DFT results

GGA-PBEsol predicts that the solute element W at the (111)-oriented free surface of cubic copper (Cu) in Fm-3m (W adatom on the terrace, unreconstructed vicinal (557) surface, A-type steps, terrace width 12.4 Å, one W per 7.6 Å of step length) has a vertical distance above the unrelaxed terrace plane of 1.78 Å and a closest W-Cu contact of 2.37 Å.
GGA-PBEsol predicts that the solute element Mo at the (0001)-oriented free surface of hexagonal ruthenium (Ru) in P63/mmc (Mo terrace adatom in the hcp position, close-packed type A step with a fourfold microfacet, unreconstructed (01-19) vicinal slab, step types alternating between A and B, terraces of mean width 10.5 Å, 8.1 Å of step length per Mo atom) has a vertical distance above the unrelaxed terrace plane of 1.66 Å and a closest Mo-Ru contact of 2.33 Å.